Mn₃As₂ (Pn3̄m); r2SCAN+rVV10; E_form -0.31 eV per atom
hexagonal elpasolite Cs₂NaGaF₆; r2SCAN+rVV10; E_form -3.13 eV per atom
ZrNi₂P₂ (I4/mmm); DFT-PBEsol; E_form -0.97 eV per atom
Rh6BiSbAs3 (P-6m2); DFT-PBE; E_form -0.38 eV per atom
Na₄Cd₃ZnF₁₂ (R3); DFT-r2SCAN; E_form -2.68 eV per atom
RbPt₂B₂ (C2/m); DFT-PBEsol; E_form -0.33 eV per atom
BaZnAsH (P4/nmm); DFT-r2SCAN; E_form -0.79 eV per atom
MgAgAl (Pnma); DFT-r2SCAN; E_form -0.13 eV per atom